AlW (P4/nmm, no. 129) was studied in PBEsol, where its formation energy from the elements equals -0.1 eV atom⁻¹. Within PET-OMat-S (machine-learned potential), δ-Al3Pd2 is found to have a formation energy from the elements of -0.8 eV atom⁻¹. Within BEEF-vdW, ordered Sn0.25Si0.5Ge0.25Se2 (C2, no. 5) is found to have a formation energy from the elements of -0.4 eV atom⁻¹. AlGaHf (P4/nmm, no. 129) was studied in HSE06 (remark: doubtful: it includes the strain energy of another functional's geometry), where its formation energy from the elements equals -0.4 eV atom⁻¹. Ta3Si2 (P4/mbm, no. 127) was studied in PET-OMAD-S (machine-learned potential), where its formation energy from the elements equals -0.7 eV atom⁻¹. A two-dimensional crystal of Zr2HfS3Te3 (P1, no. 1) (1-layer slab) was studied in LDA (remark: doubtful: it includes the strain energy of another functional's geometry), where its formation energy from the elements equals -1.2 eV atom⁻¹. SnAuAg4 (C2/m, no. 12) was studied in r²SCAN, where its formation energy from the elements equals 0.0 eV atom⁻¹. Within r²SCAN, ordered Na0.25Li0.75CN (Pm, no. 6) (remark: doubtful: the cell isn't fully relaxed) is found to have a formation energy from the elements of -0.4 eV atom⁻¹. La3GeS2 (Immm, no. 71) was studied in PET-OMat-S (machine-learned potential), where its formation energy from the elements equals -1.8 eV atom⁻¹. La3Te2S (P-3m1, no. 164) was studied in PBEsol, where its formation energy from the elements equals -1.8 eV atom⁻¹. NiV2Ta (Ama2, no. 40) was studied in PBEsol, where its formation energy from the elements equals -0.1 eV atom⁻¹. NiNb2S4TeSe (P-1) was studied in r2SCAN+D3(BJ), where its formation energy from the elements equals -0.9 eV atom⁻¹. Within PBEsol, YScIr (Pnma) is found to have a formation energy from the elements of -0.8 eV atom⁻¹. Within vdW-DF-C09, HfLa2MgO6 (R-3, no. 148) (remark: doubtful: it includes the strain energy of another functional's geometry) is found to have a formation energy from the elements of -3.6 eV atom⁻¹. In experiments on CaZrO3 (Pnma), the formation enthalpy is -1765.2 kJ/mol (298 K). Within r²SCAN, CaZrO3 (Cmcm) is found to have a formation energy from the elements of -3.5 eV atom⁻¹. Within r²SCAN, 3C-IrSrO3 is found to have a formation energy from the elements of -1.8 eV atom⁻¹. Within LDA, YRhPO (P4/nmm) (remark: doubtful: it includes the strain energy of another functional's geometry) is found to have a formation energy from the elements of -2.3 eV atom⁻¹. Within optB86b-vdW, ZrNbN (P4/nmm) (remark: doubtful: it includes the strain energy of another functional's geometry) is found to have a formation energy from the elements of -1.3 eV atom⁻¹. Bi3Ca2 (C2/m, no. 12) was studied in SCAN+rVV10 (remark: doubtful: it includes the strain energy of another functional's geometry), where its formation energy from the elements equals -0.7 eV atom⁻¹. Within GAM, MgSbTe2Br (C2/m, no. 12) is found to have a formation energy from the elements of -0.5 eV atom⁻¹. Cd2Cu2Ba2S5 (C2/m, no. 12) was studied in PBEsol, where its formation energy from the elements equals -1.1 eV atom⁻¹. Within r²SCAN, Sc5Y2N7 (C2/m, no. 12) is found to have a formation energy from the elements of -2.1 eV atom⁻¹. Within r2SCAN+SOC, HfZn3AlGa2 (C2/m) is found to have a formation energy from the elements of -0.2 eV atom⁻¹. Within LDA, RhSrAs (P63/mmc, no. 194) (remark: doubtful: it includes the strain energy of another functional's geometry) is found to have a formation energy from the elements of -0.8 eV atom⁻¹.